Compound  Space group  System  Method  Remark  Result
La3GaSi(1 0 0)  P2_1/m, #11  13.7 Å thick film  BLYP  doubtful: it includes the strain energy of another functional's geometry  surface energy 0.73 J m⁻²
BaSr2O3(1 0 0)  Immm, #71  5.5 Å thick film  HSE06  -  theoretical band-gap energy 1.99 eV
CdHg6SeTeS5  Cm, #8  -  r2SCAN  -  mean interatomic distance between tellurium and its 4 nearest neighbouring atoms 2.807 angstrom; mean interatomic distance between sulfur and its 4 nearest neighbouring atoms 2.576 angstrom
Zr2NbPt9  P4/mmm  Cu substituting for Pt (site 2 of 4), 1 in 18  optPBE-vdW  doubtful: the average over energy may be far from the value at the Fermi level itself, and can even change the other way  D(E) averaged from about 0.4 eV below to about 0.4 eV above EF 0.840 states/eV per atom
Na4InBr5(1 0 0)  I4/m, #87  4.8 Å thick film  r2SCAN+D4  -  electron affinity 2.47 eV
LaNi2SnP(1 0 0)  P4/nmm, #129  6.4 Å thick film  SevenNet-0 (machine-learned potential)  -  surface energy 0.85 J m⁻²
Al2S2Se  I4_1md, #109  -  PBEsol  -  K0 29 GPa
SrRh2Bi2  P21/m  -  WC  doubtful: it includes the strain energy of another functional's geometry  E_f -0.43 eV per atom